Within rev-vdW-DF2, Ni(tmeda)(C2H5)Cl adsorbed on Ni(111) (tmeda: tetramethylethylenediamine) (remark: some starts fell apart, so it may be short-lived) is found to have a longest C-C bond length within the adsorbate of 1.53 Å, a longest C-N bond length within the adsorbate of 1.49 Å, a Ni-N bond length within the adsorbate of 2.26 Å and a Ni-Cl bond length within the adsorbate of 2.27 Å.

Within rev-vdW-DF2, Ru(Me-amd)2(CO)2 adsorbed on Ru(10-15) precovered with 11.8 H per nm² (1.69 nm² cell, Me-amd: N,N'-dimethylacetamidinate) (remark: an adsorbed state may be short-lived) is found to have a longest C-C bond length within the adsorbate of 1.51 Å, a longest Ru-C bond length within the adsorbate of 2.02 Å and a longest C-O bond length within the adsorbate of 1.28 Å.

surface-bound Al(N(CH3)2)2(acac) on RuAl(110) terminated by both aluminum and ruthenium atoms (acac: acetylacetonate) was studied in rev-vdW-DF2, where its longest C-C bond length within the adsorbate equals 1.52 Å, its C-O bond length within the adsorbate equals 1.37 Å, its Al-O bond length within the adsorbate equals 1.77 Å, its Al-N bond length within the adsorbate equals 1.89 Å and its longest C-N bond length within the adsorbate equals 1.48 Å.

cyclo[CH(SiI)CHCHCHCH] on the Ni/Si-terminated NiSi (010) facet (axis convention b < a < c) was studied in rev-vdW-DF2, where its longest C-C bond length within the adsorbate equals 1.55 Å.

the Rh(C2H4)2(acac) adsorbate on Rh(211) in the presence of 4.5 pre-adsorbed Si atoms per nm² (1.78 nm² cell, acac: acetylacetonate) was studied in rev-vdW-DF2, where its longest C-C bond length within the adsorbate equals 1.52 Å, its longest Rh-O bond length within the adsorbate equals 2.31 Å and its longest C-O bond length within the adsorbate equals 1.49 Å.

Within rev-vdW-DF2, Ni(dmap)2 adsorbed on Al/Ni-terminated NiAl(110) precovered with 4.9 C2H5 per nm² (1.64 nm² cell, dmap: 1-dimethylamino-2-propoxide) is found to have a longest C-C bond length within the adsorbate of 1.53 Å, a Ni-O bond length within the adsorbate of 1.83 Å, a C-O bond length within the adsorbate of 1.41 Å, a Ni-N bond length within the adsorbate of 1.94 Å and a longest C-N bond length within the adsorbate of 1.50 Å.